Computed values

| crystal | symmetry | case | measured | theory | remark | result |
|---|---|---|---|---|---|---|
| Ga₇InS₄Se₄ | Pm | - | - | optB88-vdW | - | calculated max. energy gap near EF 1.029 eV; calculated energy of the lowest unoccupied state relative to the highest occupied state 1.029 eV |
| baddeleyite-type HfO₂(100) slab | - | 10.0 Å thin film | HfO2 (phase not stated): electron affinity = 2.7 eV | HSE06 | - | conduction band minimum below the vacuum level 3.01 eV |
| Ag₃BaSn(100) slab | I4mm | 7.4 Å thin film | - | r2SCAN | - | average DOS within approximately ±0.2 eV of the Fermi level 0.535 states/eV per atom |
| KBa3Nb4O12 | P4/mmm | - | - | PBEsol | - | average DOS within approximately ±0.4 eV of the Fermi level 0.221 states/eV per atom |
| Ag₂AsNaO₄(100) slab | I-42m | 7.4 Å thin film | - | HISS | doubtful: it includes the strain energy of another functional's geometry | γ_surf 0.71 J/m² |
| IrNi₂Pd₃ | Amm2 | - | - | PBEsol | - | average DOS within approximately ±0.4 eV of the Fermi level 1.655 states/eV per atom; spin polarisation near the Fermi level -31.75 %; max. atomic spin moment ms 0.854 μB; excess enthalpy over a mechanical mixture of Amm2 IrNi₅ and Amm2 IrPd₅ 29.48 meV atom⁻¹ |
| Ba₃CaFe₂O₁₂Sr₂ | P-4 | - | - | vdW-DF | doubtful | magnetic moment per atom 0.40 Bohr magnetons per atom |
| Al₂BaS₄ | I422 | - | - | BEEF-vdW | doubtful | direction-averaged hole mass mh (harmonic mean) 1.887 m_e |